First-principles data

Ca$_2$LaInS$_4$ (space group P2/m, No. 10) was studied in MS1 (remark: doubtful: the gap is so narrow that the bands may be inverted), where its reciprocal of the direction-averaged inverse hole effective mass equals 0.529 m_0.

Within r²SCAN+D3(BJ), an ultrathin sheet of YSI (space group Pmmn, No. 59) (2 layers) is found to have a reciprocal of the direction-averaged inverse hole effective mass of 0.457 m_0.

An ultrathin sheet of CrPS$_3$Te (space group C2/m, No. 12) (1 layer) was studied in rVV10 (remark: doubtful), where its reciprocal of the direction-averaged inverse hole effective mass equals 3.135 m_0.

Within PBEsol, K$_3$Cl$_2$I (space group P$\bar{3}$m1, No. 164) is found to have a reciprocal of the direction-averaged inverse hole effective mass of 1.208 m_0, a modulus of rigidity (Hill average) of 8.55 GPa, an E$_{VRH}$ of 21.75 GPa, a C11 of 26.60 GPa and a C12 of 9.00 GPa.

Within HSE06, Cu$_2$CdSiTe$_4$ (space group Fmm2, No. 42) is found to have a reciprocal of the direction-averaged inverse hole effective mass of 0.231 m_0.

Within r²SCAN+D3(BJ), a sheet of Sc2O2ClBr (space group Pmm2) (1 layer) is found to have a reciprocal of the direction-averaged inverse hole effective mass of 1.119 m_0.

Nb2O5 (space group P21/m) was studied in rev-vdW-DF2, where its reciprocal of the direction-averaged inverse hole effective mass equals 5.371 m_0.

Within PBEsol, Ti$_4$Fe$_2$PdPtSb$_4$ (space group I$\bar{4}$, No. 82) (remark: doubtful) is found to have a reciprocal of the direction-averaged inverse hole effective mass of 0.714 m_0.